DFT results

LaPb2TaO6 in C2/m, +2.4% (001) biaxial strain
functional: HSE06@PBE
calculated bandgap energy: 2.85 eV

TaNb4CN4 in P3m1
functional: revPBE
calculated bandgap energy: 0.00 eV

cesium sodium lanthanum chloride in P4/mmm, 8 GPa
functional: r2SCAN meta-GGA
calculated bandgap energy: 4.28 eV

Sc3AlN4 in P2_1/m, -2.4% (001) biaxial strain
functional: DFT (PBEsol)
calculated bandgap energy: 0.00 eV

InGaAs2 in P3m1, -1.6% (0001) biaxial strain
functional: PBEsol+D3
calculated bandgap energy: 0.00 eV
experiment: unstrained Ga0.5In0.5As (alloy, F-43m): band gap 0.81 eV

CsSrI3 in Pm-3m
functional: MS2
calculated bandgap energy: 4.44 eV

Ni4P3S5 in R3
functional: SCAN
calculated bandgap energy: 0.00 eV

SnSi11 in R3, +4.5% (0001) biaxial strain
functional: LAK
calculated bandgap energy: 0.73 eV

Ti2GeO2, sheet
functional: SCAN
remark: doubtful: the gap is so narrow that the bands may be crossed or inverted
calculated bandgap energy: 0.14 eV

GeSb2Se2Te2, two-dimensional (2D) nanosheet, εxx = +2.25%, other strain components zero, x ∥ shortest lattice vector
functional: HSE06 hybrid DFT
remark: doubtful: the k-points may have missed a band edge, or a crossing of bands
calculated bandgap energy: 0.89 eV

CuYCl4 in P2/m
functional: PBE+D3(BJ)
calculated bandgap energy: 1.23 eV

TiSn3S3Se5 in P3m1
functional: HSE03
calculated bandgap energy: 0.83 eV